DFT results

## Eu2Ni4GeSi3 (space group P4mm)
r2SCAN results
mean Bader charge on europium atoms: 1.38 e
mean Bader charge on nickel atoms: -0.46 e
mean Bader charge on germanium atoms: -0.45 e
mean Bader charge on silicon atoms: -0.15 e